Simulation summary

[r2SCAN+rVV10] AlFBrI (R3m): calculated VBM–CBM gap = 1.42 eV
[PET-OMAD-S (machine-learned potential)] In₃BP₂Sb₂ (Cm, monoclinic): θ_D^el = 236.5 K
[r2SCAN+rVV10] NbWSe₂Te₂ (P3m1, trigonal): average volume per atom = 23.9 Å^3/atom
[HSE06] In₄AlGaP₂As₄ (Cm, monoclinic), -0.75% biaxial strain parallel to (001): minimum optical phonon frequency ω_min at the Γ point (imaginary modes negative) = 47.55 cm-1
[mBJ] BaZrN₂O₈ (P-3m1, trigonal) (remark: doubtful): effective mass of electrons = 1.02 m₀
[PBEsol] LaCN₂Cl (P2₁/m, monoclinic) (remark: without LO-TO splitting): highest phonon wavenumber at q = 0 (without LO–TO splitting) = 2043 cm-1
[PBEsol] BaTiP₂S₈ (P-3, trigonal): single-crystal elastic constant C13 = 18.77 GPa, single-crystal elastic constant C33 = 56.46 GPa, single-crystal elastic constant C44 = 22.52 GPa, Poisson's ratio from the Hill-averaged bulk and shear moduli = 0.214, polycrystalline longitudinal sound velocity = 4.647 km s⁻¹, transverse acoustic velocity v_T in polycrystalline form = 2.802 km s⁻¹
[LDA] KAlS3 (Cmc21): formation energy from the elements = -0.89 eV per atom
[PBEsol] BaRuP (P4/nmm, tetragonal): B_0 = 37 GPa
[PBEsol+DMFT] ZrTiPt (Imma): largest screened d-shell local moment in the paramagnetic phase = 0.155 μB, highest instantaneous on-site magnetic moment of the d electrons = 1.617 μB, quasiparticle mass enhancement = 1.091
[r2SCAN] Cs2K2Mg4SbAs3 (I4mm): formation energy from the elements = -0.80 eV per atom
[LAK] Ga5Al3N7Sb (P3m1) (remark: doubtful: it includes the strain energy of another functional's geometry): formation energy from the elements = -0.75 eV per atom
[r2SCAN] Rh₃Zn₂Sb (P-3m1, trigonal), uniaxially strained by +2% along [11-20]: average volume per atom = 14.6 Å^3/atom
[HSE06] Ca₈N₂Bi₂TeSe (Amm2, orthorhombic): calculated VBM–CBM gap = 1.44 eV
[MACE-MPA-0 (machine-learned potential)] CsRbK₂ZnAs₂ (R3m, rhombohedral): average volume per atom = 41.7 Å^3/atom
[PBEsol] Rb₂KPdCl₅F (Cm, monoclinic): minimum optical phonon frequency ω_min at the Γ point (imaginary modes negative) = 15.72 cm-1
[PBEsol] LaZn₄Pd (F-43m, cubic): DOS near E_F (about ±0.2 eV) = 0.595 states/eV per atom, Drude ħω_p (rms average over x, y and z) = 4.448 eV, orientation-averaged ρλ product = 12.09 10⁻¹⁶ Ω m²
[PBEsol] EuY₂O₄I (P4/mmm, tetragonal): single-crystal elastic constant C44 = 4.98 GPa, largest on-site spin moment = 6.069 μB, Poisson's ratio from the Hill-averaged bulk and shear moduli = 0.330
[PBEsol] VPt (P4/mmm, tetragonal), +2% biaxial strain parallel to (001): DOS near E_F (about ±0.2 eV) = 0.796 states/eV per atom, average band velocity magnitude at E_F = 3.987 10⁵ m/s, strain energy E_s = 17.97 meV atom⁻¹, mean in-plane stress σ_∥ (positive = tensile) = 9.372 GPa
[r2SCAN] MgGeN2 (P63/mmc): effective mass of electrons = 0.21 m₀
[rVV10] WVSe₂Te₂ (P3m1, trigonal) (remark: without LO-TO splitting): highest phonon wavenumber at q = 0 (without LO–TO splitting) = 311 cm-1
[HSE06] chalcopyrite silver aluminum telluride, uniaxially strained by +0.8% along [110]: calculated minimum direct energy gap = 2.041 eV; vs observed: unstrained AgAlTe2 (I-42d): band gap = 2.27 eV
[PBEsol] silver tantalate (R-3, rhombohedral): minimum optical phonon frequency ω_min at the Γ point (imaginary modes negative) = 69.78 cm-1
[r2SCAN] Zn₂SeTe (P3m1, trigonal), at a pressure of 0.5 GPa (remark: without LO-TO splitting): highest phonon wavenumber at q = 0 (without LO–TO splitting) = 234 cm-1